DFT results

r²SCAN predicts that monoclinic Ag$_2$InGa$_6$ (#12) has a 400–700 nm absorption cross section per volume of a sphere in water in the small-particle limit of 6.1 μm²/μm³ and a 700–1350 nm absorption cross section per volume of a sphere in water in the small-particle limit of 2.1 μm²/μm³.
r²SCAN gives monoclinic SrLa$_2$WO$_7$ (#14) a Bader partial charge averaged over Sr sites of 1.64 e, a Bader partial charge averaged over La sites of 2.17 e, a Bader partial charge averaged over W sites of 3.09 e and a Bader partial charge averaged over O sites of -1.30 e.
r²SCAN+rVV10 shifted to the HSE06 gap predicts that tetragonal Rb$_2$MgCdBi$_2$ (#115) has a calculated offset of the absorption onset above the band gap of 0.11 eV, an E$_{onset}$ (direct absorption, α = 10/μm) of 1.98 eV, a 589 nm absorption coefficient due to k-conserving transitions of 19 per μm and an ideal solar cell efficiency for a 0.5 μm thick absorber with direct absorption only of 9.2 %.
r²SCAN gives 6H-Ba$_4$Sb$_2$O$_9$ an average volume per atom of 18 A^3/atom.
r²SCAN predicts that trigonal Ag$_4$Zn$_7$Ga (#164) has a stiffness matrix element C$_{11}$ of 117 GPa, a stiffness matrix element C$_{12}$ of 95.1 GPa, a stiffness matrix element C$_{13}$ of 65.7 GPa, a stiffness matrix element C$_{33}$ of 168 GPa, a stiffness matrix element C$_{44}$ of 22.1 GPa and a stiffness matrix element C$_{14}$ of -9.5 GPa.
r²SCAN+rVV10 predicts that VOF3 (P212121) has an E above hull of 6 meV per atom, a cohesion energy of 4.97 eV/atom and a volumetric mass density of 3.53 g/cm^3. When VOF3 (phase not stated) is measured, the density is 2.459 g/cm³ (293 K, pycnometry).
r²SCAN gives tetragonal La$_8$Rh$_5$Cu (#82) a Bader partial charge averaged over La sites of 1.22 e, a Bader partial charge averaged over Rh sites of -1.70 e and a Bader partial charge averaged over Cu sites of -1.22 e.
r²SCAN gives Ag2Pt3O8 (C2/m) a stiffness matrix element C$_{46}$ of -6.0 GPa.
r²SCAN gives hexagonal Gd$_5$Sn$_3$ (#193) a B$_0$ of 60 GPa.
r²SCAN predicts that tetragonal Mn$_2$Fe (#139) has an ω$_p$ of 3.25 eV, a √⟨v_F²⟩ of 2.67 ×10⁵ m/s, a bulk resistivity × electron mean free path of 13.0 ×10⁻¹⁶ Ω m², a minimum plasma frequency of 0.77 eV, an ω$_p$,max of 3.95 eV and a resistivity–mean free path product along the best axis of 8.91 ×10⁻¹⁶ Ω m².
r²SCAN gives tetragonal La$_2$Pd$_4$AlGe$_3$ (#115) a size of the Al NMR quadrupolar coupling C$_Q$ of 6.07 MHz and a max. NQR freq. (Al) of 1.82 MHz.
r²SCAN+rVV10 gives HgB2C8N8 (P-3m1) a calculated smallest direct gap including spin–orbit coupling (SOC) of 4.91 eV.